DFT results

amorphous HfO₂ surface with 6.7 F atoms per nm², reaction HfCl4 → HfCl3* + Cl* at a full inhibitor layer of aniline (bound by aniline → aniline*; 3.3 per nm²), less one molecule per cell,, slab cell with a surface area of 1.19 nm²
functional: rev-vdW-DF2//r²SCAN+rVV10
remark: not checked against measurements; in the adsorbed product the ligand only bridges to the surface; one patch of a glass that a learned potential made; the slab has a lower form
reaction energy (from the separated reactants to the adsorbed products): -1.49 eV

clean TiN(100), reaction [C6H5S]* + MoCl5 → Cl* + [C6H5S]MoCl4* at a full inhibitor layer of benzenethiol (bound by PhSH → C6H5S* + ½ H2; 2.8 per nm²), slab cell with a surface area of 1.78 nm²
functional: rev-vdW-DF2//r²SCAN+rVV10
remark: not checked against measurements
reaction energy (from the separated reactants to the separated products): 0.20 eV

(101) face of α-cristobalite (SiO₂) bearing 4.9 OCH₃ groups per square nanometer, reaction Mo(CO)6 → Mo(CO)5* + CO, slab cell with a surface area of 1.63 nm²
functional: ωB97M-V//r²SCAN+rVV10
remark: not checked against measurements
reaction energy (from the separated reactants to the adsorbed products): 0.40 eV
reaction energy (from the separated reactants to the separated products): 0.49 eV
desorption energy of the gaseous product: 0.08 eV

W (110), bare, reaction C11H26NSi* → C8H17* + C3H9NSi* at a full inhibitor layer of (dimethylamino)dimethyl(octyl)silane (bound by SiMe2(nOct)(NMe2) → SiC11H26N* + CH3*; 1.3 per nm²), slab cell with a surface area of 1.48 nm²
functional: r²SCAN+rVV10
remark: this method missed its lab check on layers' densities and losses; the products may lie far above their lowest places
reaction energy (to the adsorbed products): -0.14 eV

Cu (111), bare, reaction [C4H7O2]* + Ru(tmm)(CO)3 → [C4H7O2]Ru(tmm)(CO)2* + CO (Ru(tmm)(CO)3 = tricarbonyl(trimethylenemethane)ruthenium) at a full inhibitor layer of butanoic acid (bound by nPrCOOH → C4H7O2* + ½ H2; 6.1 per nm²), less one molecule per cell,, slab cell with a surface area of 1.48 nm²
functional: rev-vdW-DF2//r²SCAN+rVV10
remark: not checked against measurements
reaction energy (from the separated reactants to the adsorbed products): 1.51 eV